Crystal; Space group; Case; Functional; Remark; Result
sapphire (Al₂O₃); -; complex of hafnium on the aluminum site and hafnium on the aluminum site, charge -1, spin 1/2, about Ci symmetry, nucleus: Al with 6 O at 1.85 to 1.99 Å, 3.57 Å from the atom with the most spin, mean of 2 alike; DD-PBE0 on HSE06 geometries; the isotropic part lacks core polarization; "isotropic ²⁷Al hyperfine coupling a 8.70 MHz; axial ²⁷Al hyperfine coupling b (A∥ = a + 2b) 0.58 MHz"
ordered Ga₀.₂₅Al₀.₇₅P; P4̄3m; calcium on the gallium site, an ordered alloy, with the pure elements as reservoirs; rev-vdW-DF2 with HSE06 band edges; "not converged with the cell's size; not checked against measurements"; "formation energy with Fermi level in mid gap 0.54 eV; most stable charge with Fermi level in mid gap -1 e"
amorphous oxide of In and Ga in the atomic ratio 1:2; -; "O atom (bonded to 3 Ga; 3.41 Å from the defect) at interstitial H (charge +1; as a hydroxyl; nearest metals Ga at 2.4 Å, In at 2.6 Å, Ga at 3.1 Å, Ga at 3.2 Å and In at 3.2 Å)"; DFT (r2SCAN); "such values missed their lab check; a learned potential made the glass; includes a lasting rearrangement of the glass"; "quadrupole coupling C_Q of ¹⁷O 5.02 MHz; field-gradient asymmetry η 0.56"
anatase TiO2 with 4 V for Ti and 1 Ti vacancy in 12 formula units; -; lowest arrangement found, stress-free, space group P1, the ideal anatase cell's axes a ≤ b, single domain at 0 K and fixed strain; DFT (PBEsol); "the same calculation in r2SCAN+rVV10 missed its lab check; the cell is polar, so this may be a frozen ferroelectric's response"; "lowest principal static permittivity 25.0; middle principal static permittivity 48.4; highest principal static permittivity 82.1"
OH⁻-mediated Hf–O bond cleavage in the HfF₃-OSi(OH)₃ cluster model of hafnium silicate in aqueous solution; -; 3 further explicit waters, etchant at 1 mol/L, hydrolysis; PBE0-D3(BJ)/SMD//B3LYP-D4; "this method missed its lab check; the change with temperature is unreliable; the metal has fewer neighbors than in many solids, so may react far more easily than its film; the metal may hold too few waters; ωB97M-V's barriers on metals are below measured ones; forms with a further bridge, which can be much lower, were left out"; log10 of the Eyring rate per bond in s⁻¹ (80 °C, 1 mol/L of etchant) 6.2
amorphous oxide with a metal composition of In:Ga:Zn = 2:1:3; -; "Zn atom (bonded to 4 O; 3.44 Å from the defect) at interstitial H (charge +1; as a hydroxyl; nearest metals Ga at 2.5 Å, In at 2.5 Å, Ga at 2.8 Å, Zn at 2.9 Å and In at 2.9 Å)"; LAK on r2SCAN geometries; "such values missed their lab check; a learned potential made the glass"; quadrupole coupling C_Q of ⁶⁷Zn 24.4 MHz
rearranged form of bare β-Si3N4(0001); -; one impact of a neutral 25 eV N atom, incident along the normal, on a line that passes 1.78 Å from N 0.8 Å below the top and 0.46 Å from Si 1.9 Å below the top, slab at 0 K, depths below the host's highest atom, negative above it; r2SCAN molecular dynamics; one trajectory, not a mean; "kinetic energy of the slab (at 22.6 fs) 9.05 eV; kinetic energy of the slab (at 29 fs) 8.88 eV; kinetic energy of the slab (at 42.4 fs) 5.79 eV; kinetic energy of the slab (at 93.9 fs) 8.87 eV; kinetic energy of the slab (at 162.5 fs) 7.37 eV; kinetic energy of the slab (at 219.4 fs) 5.90 eV"
Re migration along the Ti-terminated Rh(111)/TiN(111) coincidence interface; -; matched at 16:13 surface cells, rotated by 13.9°, TiN strained by -0.4% and -0.4%; DFT (r2SCAN); "this method missed its lab check; an idealized interface; metastable, as the host can rebuild around the defect; not relaxed in its magnetic state"; "activation energy including any defect formation (along [-101]) 4.06 eV; activation energy including any defect formation (along [1-21]) 4.06 eV; activation energy in the easiest direction minus the bulk's -0.38 eV; activation energy in the easiest direction minus the bulk's, plus the segregation energy -0.14 eV"
amorphous oxide of In and Zn in the atomic ratio 2:1; -; "In atom (bonded to 6 O; 3.85 Å from the defect) at an O vacancy holding one H (charge -1; as H on metal; the missing O was bonded to 2 In and 1 Zn; nearest metals In at 1.4 Å, In at 2.0 Å, Zn at 3.1 Å, Zn at 3.2 Å and In at 3.7 Å)"; HSE06 on r2SCAN geometries; "such values missed their lab check, which had only other elements; a learned potential made the glass; metals trap two of the electrons, and in HSE06 such forms are almost never as stable as charge +1; includes a lasting rearrangement of the glass"; quadrupole coupling C_Q of ¹¹⁵In -105 MHz
Ru; Fm3̄m; in biaxial tension in (111), equal strains in the plane, free along its normal; RPBE; past the first instability in r2SCAN; mean in-plane true stress (at 16% biaxial strain) 37.6 GPa
amorphous oxide of In and Zn in the atomic ratio 1:5; -; "In atom (with a share of the trapped electrons; neighbours O at 2.11, 2.15 and 2.17 Å; nearest metal Zn at 2.52 Å; 1.65 Å from the defect) at an O vacancy with one H 3.5 Å away (charge -1; as H on metal; the missing O was bonded to 1 In and 3 Zn; the metals nearest to the vacant site are In at 1.6 Å, Zn at 1.9 Å, Zn at 2.6 Å, Zn at 2.6 Å and Zn at 3.0 Å)"; HSE06 on r2SCAN geometries; "such values missed their lab check, which had only other elements; a learned potential made the glass; metals trap two of the electrons, and in HSE06 such forms are almost never as stable as charge +1; includes a lasting rearrangement of the glass"; "quadrupole coupling C_Q of ¹¹⁵In -483 MHz; field-gradient asymmetry η 0.34"
an O vacancy with added N near the interface of amorphous HfO2 on amorphous InGaZn4O7; -; 0.9 Å into the amorphous InGaZn4O7 from interface 2; hybrid DFT (HSE06); "one site in one model; a metastable level; the glass itself may hold the carrier; the defect moves or rebonds away from this site; includes a wider rearrangement of the stack; this method missed its lab check"; transition level above valence band of amorphous InGaZn4O7 (+3/+2) 2.08 eV
amorphous oxide with a metal composition of In:Ga:Zn = 3:1:1; -; "O atom (neighbours Ga at 1.84 Å (which has 4 O), Zn at 2.04 Å (5 O), Zn at 2.17 Å (4 O), In at 2.22 Å (4 O); 2.71 Å from the defect) at an O vacancy (charge 0; the missing O was bonded to 2 In and 2 Zn; nearest metals In at 1.6 Å, In at 1.8 Å, Zn at 2.3 Å, Zn at 2.5 Å and Zn at 3.2 Å)"; LAK on r2SCAN geometries; "such values missed their lab check; a learned potential made the glass; includes a lasting rearrangement of the glass"; "quadrupole coupling C_Q of ¹⁷O -4.61 MHz; field-gradient asymmetry η 0.78"
amorphous Ga-Zn oxide (Ga:Zn = 2:1); -; O atom (bonded to 3 Ga at 1.82 to 2.03 Å), defect-free, quenched sample 7; r2SCAN with semicore states; "such values missed their lab check; a learned potential made the glass"; quadrupole coupling C_Q of ¹⁷O 5.10 MHz
formation of Ti(SiClF₂)(CH₃)Cl₂ from Ti(CH₃)Cl₃ and SiF₂ via gas-phase insertion; -; -; ωB97X-D3(BJ); -; "Ti-Cl distance (broken bond, in the product) 3.74 Å; Ti-Cl Mayer bond order (broken bond, in the product) 0.06; Ti-Si distance (new bond in the product) 2.48 Å; Ti-Si Mayer bond order (new bond in the product) 0.91; Si-Cl distance (new bond in the product) 2.04 Å; Si-Cl Mayer bond order (new bond in the product) 1.19"
SiC (polytype 3C, space group F-43m, dopant Zn, C-site dopant occupancy 6.25%, concentration 3.0×10²¹ cm⁻³); -; periodic array of neutral dopants, at the undoped r2SCAN lattice, no spin-orbit coupling; TASK on r2SCAN geometries; "not checked against measurements; the valence band edge is ill-defined"; "mean energy of the minority-spin Zn p level in the conduction band (above the valence band edge) 2.13 eV; bottom of the minority-spin Zn p level in the conduction band (above the valence band edge) 1.93 eV; top of the minority-spin Zn p level in the conduction band (above the valence band edge) 2.40 eV; filling of the minority-spin Zn p level in the conduction band 0.0 %; share on Zn of the minority-spin Zn p level in the conduction band 29 %"
an extra Ru atom in amorphous TiSi2O6; -; mean over cells' lowest sites; PBEsol on r2SCAN geometries; "not checked against measurements; a learned potential made the glass; this method may prefer other sites; inside a band"; transition level above valence band (0/-1) 3.46 eV
gas-phase dissociation TeMe(OSiMe3) → TeMe + OSiMe3; -; -; PBE0-D3(BJ)//ωB97X-D3(BJ); not checked against measurements; bond dissociation energy at 0 K 2.65 eV
bare Ta(110) surface; -; "C atom (in C5O5W; bonded to O and W, and to 3 Ta of the surface; one of 3 alike) of reacted W(CO)6 (split into C5O5W (on Ta) and CO (on Ta)), coverage 0.81 per nm²"; r2SCAN on r2SCAN+rVV10 geometries; other products may be lower; "Bader charge of C (ground state) -0.48 e; Bader charge of C (with the core hole, counting its charge) -0.85 e; adsorbate's gain of Bader electrons with the core hole (which overstates the charge transfer) 0.98; range of the initial-state C 1s shifts over the like atoms (highest less lowest) 0.11 eV"
hydroxyl-terminated hexagonal La₂O₃(0001) with a surface OH density of 10.0 nm⁻²; -; "O atom (bonded to H and C, and to La of the surface; donating an H bond to O) of intact adsorbed MeOH, coverage 0.83 per nm²"; r2SCAN ΔSCF on r2SCAN+rVV10 geometries; "its lab check passed, but had no case like this; one of several forms of this termination; the surface is metastable, as it has a lower form; the substrate's O line converged slowly; a bond of the surface opens"; initial-state part of the O 1s shift (relative to the substrate's own line) 2.39 eV
(111)-oriented germanium passivated with one hydrogen atom on each topmost atom; -; ordered monolayer of the alkene C8H8 (Ge-H* + R-CH=CH2 → Ge-CH2CH2R*, R = phenyl), 4.81 molecules per nm², 2 per cell; BEEF-vdW on rev-vdW-DF2 geometries; not checked against measurements; reaction energy per molecule (from the uncoated surface and the gas, negative if favourable) -1.00 eV
ordered inverse spinel Zn₂SnO₄; P4₁22; nitrogen at an interstitial site; DD-RSH-CAM; -; "distance from the N atom to its nearest neighbour, O (charge +3) 1.22 Å; distance from the N atom to its nearest neighbour, O (charge +2) 1.30 Å; distance from the N atom to its nearest neighbour, O (charge +1) 1.19 Å; distance from the N atom to its nearest neighbour, O (charge 0) 1.31 Å; distance from the N atom to its nearest neighbour, O (charge -1) 1.44 Å"
amorphous oxide of In and Zn in the atomic ratio 1:3; -; "Zn atom (bonded to 4 O; to 5 O without the defect; 3.90 Å from the defect) at an O vacancy (charge +2; the missing O was bonded to 2 In and 1 Zn; nearest metals In at 2.4 Å, In at 2.4 Å, Zn at 2.7 Å, Zn at 3.0 Å and Zn at 3.4 Å)"; LAK on r2SCAN geometries; "such values missed their lab check; a learned potential made the glass"; quadrupole coupling C_Q of ⁶⁷Zn -14.8 MHz
amorphous HfO2 with 6.7 OH per nm², then modified (OH replaced by F: 6.7 per nm²); -; recoil ejection of HfF from the surface, kick along the outward normal to the group HfF as a whole, which has 2 Hf-O and 3 Hf-F bonds to the surface and whose Hf lies 1.90 Å below the highest atom, 1.19 nm² cell at 0 K; DFT (r2SCAN); a learned potential made the glass; mean Bader charge of the O bonded to it (before the kick) -1.27 e
HfSiO4; I41/amd; F on O's site next to interstitial H, charge +1, spin 1/2, about C1 symmetry, nucleus: O with 1 Si at 1.64 Å and 2 Hf at 2.14 to 2.27 Å, 2.19 Å from the atom with the most spin; hybrid DFT (HSE06); this charge is never the stable one; "isotropic ¹⁷O hyperfine coupling a -24.7 MHz; axial ¹⁷O hyperfine coupling b (A∥ = a + 2b) -7.68 MHz; net spin on the atom (in its Voronoi cell) 0.042 electrons; net s spin on the atom (in its PAW sphere) 0.003 electrons; net p spin on the atom (in its PAW sphere) 0.035 electrons"
ZrN; Fm-3m; Pd migration by the vacancy mechanism, on N's site, paired with a vacancy of N; optB86b-vdW on r2SCAN geometries; "not checked against measurements; activation energies built on it missed their lab check"; "migration barrier (in all three dimensions) 3.41 eV; top of the highest hop in which the guest moves (above the lowest guest-vacancy pair) 2.55 eV"
bare Cu(111) surface; -; intact adsorbed Sn(OMe)4, coverage 1.14 per nm²; r2SCAN on r2SCAN+rVV10 geometries; partly dissociated, with a bond stretched by over 18%; work function with the adsorbate 4.22 eV
wurtzite Al₀.₇₅Sc₀.₂₅N doped with Hf (6.25% of cation sites), charge-compensated by cation vacancies (2.08% of cation sites); -; (0001) film at -3% biaxial strain, one quasi-random Al32Sc12Hf3N48 cell, lowest unconstrained path found for polarization reversal in 48 formula units; DFT (PBEsol); not checked against measurements; switching barrier 76.4 meV per formula unit
trisilylamine adsorbed on Si(110), with one H on each top Si atom; -; coverage 0.80 per nm², intact; rev-vdW-DF2//r2SCAN+rVV10; not checked against measurements; adsorption energy (negative if bound) -0.39 eV
the reaction Rh(acac)(CO)2* → Rh(CO)2* + acac* on Rh(111); -; acac: acetylacetonate; harmonic transition-state theory on r2SCAN+rVV10//rev-vdW-DF2; "the same calculation in rev-vdW-DF2 missed its lab check on barriers; a ligand is bound by another atom than usual; the barrier may be too low, as DFT didn't follow the whole path; DFT didn't follow the whole path; the slab's lower magnetic state isn't used"; log10 of the backward rate constant in s⁻¹ (300 °C, per site at unit coverages) 6.7
reactant complex of the gas-phase abstraction Al(CH3CH(CH3)O)(CH3)2 + Cl → Al(CH3CH(CH3)O)(CH2)(CH3) + HCl; -; doublet; r2SCAN-D4//ωB97X-D3(BJ); not checked against measurements; enthalpy at 298 K relative to the separated reactants -217.7 kJ/mol
amorphous oxide of Ga and Zn in the atomic ratio 1:1; -; "Ga atom (bonded to 4 O; 2.76 Å from the defect) at an O vacancy holding one H (charge +1; as H on metal; the missing O was bonded to 1 Ga and 3 Zn; nearest metals Ga at 1.9 Å, Zn at 2.1 Å, Zn at 2.7 Å, Ga at 2.8 Å and Zn at 3.1 Å)"; DFT (r2SCAN); "not checked against measurements; a learned potential made the glass; without the cell's charged background, about 0.2 eV higher per unit of positive charge; with the core hole its sign may differ"; "initial-state Ga 1s binding-energy shift (relative to its element's mean in the defect-free film) -0.01 eV; initial-state Ga 1s binding-energy shift (relative to the same atom without the defect) 0.06 eV"